an extra Al atom in amorphous Y2Si2O7, charge +3, mean over cells by r2SCAN meta-GGA (remark: not checked against measurements; a learned potential made the glass; a lower path may be missing) -> E_m for migration 10 Å away from the lowest-energy site 4.56 eV